DFT results

Task: estimate the DFT-r2SCAN result for an In atom (bonded to 5 O and 1 H; to 6 O without the defect; 1.97 Å from the defect) at an O vacancy holding one H (charge -1; as H on metal; the missing O was bonded to 3 In and 1 Zn; nearest metals In at 1.7 Å, Zn at 2.0 Å, In at 2.5 Å, In at 2.7 Å and In at 2.8 Å) in low-density amorphous structure of InGaZnO₄ at 5.53 grams per cubic centimetre (remark: such values missed their lab check, which had only other elements; a learned potential made the glass; it may ionize in a larger cell; metals trap two of the electrons, and in HSE06 such forms are almost never as stable as charge +1).
Answer: ¹¹⁵In nuclear quadrupole coupling constant (C_Q) -166 MHz and asymmetry parameter of the nuclear quadrupole interaction 0.67